Simulation summary

YNi2In (P63/mmc), (10-10) surface, 3.8 Å film by DFT (PBEsol) → work function Φ 3.25 eV
TiNb$_4$(100) surface (C2/m), 13.4 Å thin film by hybrid DFT (HSE06) → calculated E$_{gap}$ 0.00 eV
Nb2Te3 (P21/m), (010) surface, 5.4 Å film by HSE12s → calculated E$_{gap}$ 0.63 eV
Sr$_2$Cu$_3$S$_4$O (Imm2) by DFT-LDA (remark: doubtful: the cell and its end members may not have kept one structure) → formation energy referenced to the Immm phases of Sr$_2$Cu$_3$O$_5$ and Sr$_2$Cu$_3$S$_5$ 90.02 meV atom⁻¹
Ti$_2$Pt$_2$AlSb (I$\bar{4}$2d) by hybrid DFT (HSE06) → calculated density 9.464 g/cm^3, mean nearest-neighbor separation 2.572 Å, a-axis length 6.057 Å, lattice parameter c 12.14 Å, average distance d$_{avg}$ from Al to the 10 nearest atoms 2.839 Å
OsAl, (110) film, about 11 Å thick, with Fe for the outermost Os by PBEsol+SOC → net magnetic moment μ 0.46 Bohr magnetons per atom
ZrRuSb (F$\bar{4}$3m) by DFT (r2SCAN) → cell volume per atom 21.0 Å³ per atom
VRh$_3$ (Pm$\bar{3}$m), La at the vanadium position, 1/8 substitution by DFT (r2SCAN) → density of states within about 0.4 eV of the Fermi energy 0.714 states/eV per atom
Pt2Ge (I4/mmm), neutral Pt vacancy, 24-atom cell by DFT (r2SCAN) → density of states within about 0.4 eV of the Fermi energy 0.299 states/eV per atom
TaNb$_7$N$_5$ (Amm2), neutral Nb vacancy defect (site 2 of 4), cell size N$_{atoms}$ = 26 by r²SCAN+SOC → density of states within about 0.4 eV of the Fermi energy 0.456 states/eV per atom
Zr$_3$Au$_2$Zn$_4$(001) surface (C2/m), 21.0 Å thin film by DFT (r2SCAN) → surface formation energy 1.44 J m-2
SrH2S2 (P-3m1), neutral Sr vacancy, 45-atom cell, from the pure elements by HSE06+D3(BJ) (remark: doubtful: it includes the strain energy of another functional's geometry) → formation energy E$_f$ 9.29 eV